DFT results

Ca2RhPtP2 (Pmc21) / r2SCAN / mean interband ε2 from 800 to 2500 nm: 11
monoclinic Sr2AuAs2 (C2/m, no. 12) / r²SCAN+rVV10 / elastic constant (C11): 89.0 GPa / elastic constant (C12): 27.4 GPa / elastic constant (C13): 38.8 GPa / elastic constant (C22): 125 GPa / elastic constant (C23): 38.7 GPa / elastic constant (C33): 83.0 GPa
Al2O3 (Pm) / r2SCAN / mean Bader basin volume (Al): 3.4 Å³ / mean Bader basin volume (O): 15.5 Å³
orthorhombic La2AgSi3 (Fmmm, no. 69) / r2SCAN / nearest neighbours (Si–Si): 2.37 Å / nearest neighbours (Ag–Si): 2.47 Å / nearest neighbours (La–Si): 3.21 Å / nearest neighbours (La–Ag): 3.30 Å
orthorhombic ordered Ta0.5Nb0.5Pt (Cmmm, no. 65) / r2SCAN / colour CIELAB (L*): 83 / colour CIELAB (a*): 0.00 / colour CIELAB (b*): 5 / colour CIELAB (C*): 5
monoclinic KHgBe2F8 (C2/m, no. 12) / r²SCAN shifted to the HSE06 gap / refractive index at 589 nm (at 16° from c): 0.77 / refractive index at 589 nm (at 12° from b): 0.94 / refractive index at 589 nm (at 18° from a): 1.67
tetragonal FeIr3 (I4/mmm, no. 139), 193Ir Mössbauer spectrum / r2SCAN / mean isomer shift against Ir metal: 0.32 mm/s
orthorhombic K4AuI3 (Cmmm, no. 65) / r²SCAN + spin-orbit coupling / valence spin splitting: 0.00 meV / valence spin splitting coefficient α: 0.00 eV Å / conduction spin splitting: 0.00 meV / conduction spin splitting coefficient α: 0.00 eV Å
triclinic C13H11NO4 (P-1, no. 2) / r²SCAN+rVV10 / computed band gap: 2.29 eV
monoclinic Na3Cd2SbS6 (C2/m, no. 12) / r2SCAN / mean electron mass: 0.97 m_e
triclinic CoFe(PO4)2 (P1, no. 1) / r²SCAN+U / energy above hull: 68 meV/atom / density: 3.59 g/cm³
K3PuSe4 (P2/c) / r²SCAN+rVV10 / energy of formation: -1.40 eV/atom
rhombohedral perovskite LaCrO3 / r²SCAN+U / net moment: 0.00 μB/atom
monoclinic K5PaSe5 (C2/m, no. 12) / r²SCAN+rVV10 / hole mass (along b): 2.6 m_e / hole mass (at 26° from the normal to the ab plane): 8.7 m_e / hole mass (along [10−1]): 13 m_e
tetragonal Ni5ZnS (P4/mmm, no. 123) / r2SCAN / interband ε2 (0.5 eV): 32 / interband ε2 (0.75 eV): 74 / interband ε2 (1 eV): 79 / interband ε2 (1.25 eV): 59 / interband ε2 (1.5 eV): 39 / interband ε2 (2 eV): 20
cubic Pd3CrS4 (P-43m, no. 215) / r2SCAN / mean Bader charge (Pd): 0.27 e / mean Bader charge (Cr): 1.20 e / mean Bader charge (S): -0.51 e